Computed values

Task: estimate the ωB97M-V/SMD//B3LYP-D4 with no outer waters result for the aqueous [Sr(C2H4NO2)(H2O)7]⁺ ion (dodecahedral, singlet, ligand bound by 1 carboxyl O; ligand, in any protonation state: glycinate).
Answer: intrinsic atomic orbital (IAO) charge of the Sr atom 1.78 e, intrinsic atomic orbital charge on the glycinate ligand -0.72 e, IAO group charge averaged over the water ligands -0.01 e and maximum hydrogen IAO charge 0.426 e